Computed values

PbAl2I2Br6 (space group C2/m) / rev-vdW-DF2 / magnetization M: 0.00 μB per atom
RbInSBr2 (space group Cmce) / r2SCAN+rVV10 / magnetization M: 0.00 μB per atom
ErTaO4 (space group I41/amd) / r²SCAN (remark: 4f moments left out) / magnetization M: 0.00 μB per atom
BiHgF3 (space group R3m) / optB86b-vdW / magnetization M: 0.00 μB per atom
Ta9O21(PO4) (space group P4/n) / r²SCAN / magnetization M: 0.00 μB per atom
Sr2TaCu3P4 (space group P42/mcm) / r²SCAN / magnetization M: 0.00 μB per atom
SrSn2As2 (space group R-3m) / r²SCAN / magnetization M: 0.00 μB per atom
WO2Br (space group Imm2) / r²SCAN / magnetization M: 0.00 μB per atom
Ba2CuN2 (space group I4/mmm) / PBE / magnetization M: 0.18 μB per atom
Y3ScO6 (space group Ia-3) / r²SCAN / magnetization M: 0.00 μB per atom
sulvanite Cu3NbTe4 / r2SCAN+rVV10 / magnetization M: 0.00 μB per atom
Sr3As2O3Te3 (space group R3m) / r2SCAN+rVV10 / magnetization M: 0.00 μB per atom